First-principles data

Formula	Space group	Method	G [GPa]	Young modulus [GPa]
MgCdSi2P4	I-4	r2SCAN	40	104
Zr2N2Po	P63/mmc	r2SCAN	59	154
Ca1 Ge1 O5 Ti1	C2/c	r2SCAN	37	101
Ho2Hf2O7	Fd-3m	r2SCAN	105	266